Calculated properties

Crystal & Symmetry & System & Functional & Remark & Result \\
\hline
Al$_{2}$CoSO$_{8}$ & Cmmm & +1.6% (001) biaxial strain & r²SCAN & doubtful: two programs disagree under PBEsol & ΔE vs. the undeformed cell 5.378 meV atom⁻¹ \\
C$_{8}$H$_{10}$N$_{2}$O$_{6}$ & P1 & under uniaxial strain of +1.2% in the [100] direction & PET-MAD-S 1.6+D3(BJ) (machine-learned potential) & - & ΔE vs. the undeformed cell 0.061 meV atom⁻¹; longitudinal stress in uniaxial tension (+) or compression (−) 0.182 GPa \\
Al$_{5}$CuPtAg & P4mm & +1.5% strain along [001], no Poisson relaxation & SevenNet-l3i5 (machine-learned potential) & - & ΔE vs. the undeformed cell 1.221 meV atom⁻¹; longitudinal stress in uniaxial tension (+) or compression (−) 1.665 GPa \\
bronze-phase TiO$_{2}$ & - & under uniaxial strain of +1% in the [100] direction & GGA-PBEsol & - & ΔE vs. the undeformed cell 0.676 meV atom⁻¹; longitudinal stress in uniaxial tension (+) or compression (−) 2.021 GPa \\
ZrPtSi & Pnma & +3.6% uniaxial strain along [100] & GGA-PBEsol & - & ΔE vs. the undeformed cell 14.08 meV atom⁻¹; longitudinal stress in uniaxial tension (+) or compression (−) 7.575 GPa \\
Pt2NiAgCo8 & P2/m & -2% uniaxial strain along [010] & PET-OMat-S (machine-learned potential) & - & ΔE vs. the undeformed cell 1.527 meV atom⁻¹; longitudinal stress in uniaxial tension (+) or compression (−) -1.955 GPa \\
CuAg$_{9}$ & P4/m & +3% (100) biaxial strain & PET-OMAD-S (machine-learned potential) & - & ΔE vs. the undeformed cell 9.289 meV atom⁻¹; mean biaxial stress (tension positive) 2.281 GPa \\
Pt$_{2}$Co$_{3}$ & P-3m1 & +1.5% (0001) biaxial strain & EAM (force field) & - & ΔE vs. the undeformed cell 5.635 meV atom⁻¹; mean biaxial stress (tension positive) 4.604 GPa \\
InAuS$_{2}$ & P4$_{2}$/m & +0.5% (001) biaxial strain & CHGNet 0.3.0 (machine-learned potential) & - & ΔE vs. the undeformed cell 0.051 meV atom⁻¹; mean biaxial stress (tension positive) 0.046 GPa \\
Ga4Al4Se7S & P3m1 & +4.5% biaxial strain in the (0001) plane, other dimensions held & PET-MAD-S 1.6+D3(BJ) (machine-learned potential) & - & ΔE vs. the undeformed cell 35.30 meV atom⁻¹; mean biaxial stress (tension positive) 4.725 GPa \\
CuAg & P4/mmm & +2% strain along [100], no Poisson relaxation & PET-OMAD-S (machine-learned potential) & - & ΔE vs. the undeformed cell 3.085 meV atom⁻¹; longitudinal stress in uniaxial tension (+) or compression (−) 3.395 GPa \\
Co$_{3}$MoW$_{2}$ & Pmm2 & -2.4% (010) biaxial strain & HISS & - & ΔE vs. the undeformed cell 17.59 meV atom⁻¹; mean biaxial stress (tension positive) -9.296 GPa \\
C$_{6}$H$_{6}$N$_{2}$O$_{4}$S & Cc & +0.75% shear deformation between [001] and [010] & r2SCAN+D3(BJ) & - & ΔE vs. the undeformed cell 0.010 meV atom⁻¹; shear stress σ$_{s}$ 0.030 GPa \\
hcp Ru & P6$_{3}$/mmc & +1.5% strain along [11-20], no Poisson relaxation & EAM (force field) & - & ΔE vs. the undeformed cell 3.929 meV atom⁻¹; longitudinal stress in uniaxial tension (+) or compression (−) 5.454 GPa \\
AgCdHgBSe4 & I-4 & +2% uniaxial strain along [100] & r²SCAN & - & ΔE vs. the undeformed cell 1.138 meV atom⁻¹; longitudinal stress in uniaxial tension (+) or compression (−) 0.779 GPa \\
AlIn$_{4}$P$_{4}$Sb & Imm2 & +3% (001) biaxial strain & PET-MAD-S 1.6 (machine-learned potential) & - & ΔE vs. the undeformed cell 11.93 meV atom⁻¹; mean biaxial stress (tension positive) 2.407 GPa \\
In$_{2}$AuTi$_{3}$ & P4/mmm & -3% (001) biaxial strain & GGA-PBEsol & doubtful & ΔE vs. the undeformed cell 16.05 meV atom⁻¹ \\
HfZrSe$_{2}$Te$_{2}$ & P2/m & under uniaxial strain of -1.5% in the [100] direction & r2SCAN+rVV10+SOC & - & ΔE vs. the undeformed cell 0.705 meV atom⁻¹; longitudinal stress in uniaxial tension (+) or compression (−) -0.533 GPa \\
ZrHf$_{3}$Sb$_{2}$As$_{2}$ & P-3m1 & +1.5% (10-10) biaxial strain & r²SCAN & - & ΔE vs. the undeformed cell 5.571 meV atom⁻¹; mean biaxial stress (tension positive) 2.787 GPa \\
Sn$_{3}$Pb$_{4}$S$_{7}$ & Imm2 & under uniaxial strain of -3% in the [100] direction & r²SCAN & - & ΔE vs. the undeformed cell 4.564 meV atom⁻¹; longitudinal stress in uniaxial tension (+) or compression (−) -1.872 GPa \\
Zn$_{4}$SSePo$_{2}$ & I-42m & under uniaxial strain of +2% in the [110] direction & GGA-PBEsol & - & ΔE vs. the undeformed cell 1.915 meV atom⁻¹; longitudinal stress in uniaxial tension (+) or compression (−) 1.267 GPa \\
AlGa$_{3}$TeSe$_{3}$ & P3m1 & +1.5% (0001) biaxial strain & rev-vdW-DF2 & - & ΔE vs. the undeformed cell 3.319 meV atom⁻¹; mean biaxial stress (tension positive) 1.370 GPa \\
RuKO$_{3}$ & R-3 & +3% (0001) biaxial strain & MACE-MPA-0 (machine-learned potential) & - & ΔE vs. the undeformed cell 18.34 meV atom⁻¹; mean biaxial stress (tension positive) 6.302 GPa \\
Sr3Ru2O7 & I4/mmm & +2% biaxial strain in the (110) plane & MACE-MPA-0 (machine-learned potential) & - & ΔE vs. the undeformed cell 6.807 meV atom⁻¹; mean biaxial stress (tension positive) 3.961 GPa \\
Hg$_{2}$CdMgSe$_{4}$ & P3m1 & -1% (0001) biaxial strain & GGA-PBEsol & - & ΔE vs. the undeformed cell 1.520 meV atom⁻¹; mean biaxial stress (tension positive) -0.808 GPa \\
La2Au6Al & P-3m1 & -1.6% uniaxial strain along [0001] & r²SCAN & doubtful & ΔE vs. the undeformed cell 1.088 meV atom⁻¹ \\
stannite SnHgCu$_{2}$S$_{4}$ & - & -3% (001) biaxial strain & PBEsol+D3(BJ) & - & ΔE vs. the undeformed cell 8.080 meV atom⁻¹; mean biaxial stress (tension positive) -2.142 GPa \\
UYO$_{4}$ & P4/mmm & +2.4% (001) biaxial strain & MACE-MPA-0 (machine-learned potential) & - & ΔE vs. the undeformed cell 20.45 meV atom⁻¹; mean biaxial stress (tension positive) 10.24 GPa \\
NbAlLu$_{2}$O$_{7}$ & Cm & (001) in-plane biaxial strain of +1.6%, no out-of-plane cell relaxation & MACE-MPA-0 (machine-learned potential) & - & ΔE vs. the undeformed cell 6.612 meV atom⁻¹; mean biaxial stress (tension positive) 4.453 GPa \\
alpha-Ti & P63/mmc & -0.5% biaxial strain in the (11-20) plane & PET-OMat-S (machine-learned potential) & - & ΔE vs. the undeformed cell 0.594 meV atom⁻¹; mean biaxial stress (tension positive) -1.099 GPa \\
Ga$_{5}$InB$_{2}$P$_{8}$ & R3m & +1.6% strain along [0001], no Poisson relaxation & GGA-PBEsol & - & ΔE vs. the undeformed cell 2.840 meV atom⁻¹; longitudinal stress in uniaxial tension (+) or compression (−) 3.320 GPa \\
Zn$_{3}$N$_{2}$ & Fmmm & under uniaxial strain of -3.6% in the [001] direction & PET-MAD-S 1.6 (machine-learned potential) & - & ΔE vs. the undeformed cell 15.77 meV atom⁻¹; longitudinal stress in uniaxial tension (+) or compression (−) -12.57 GPa \\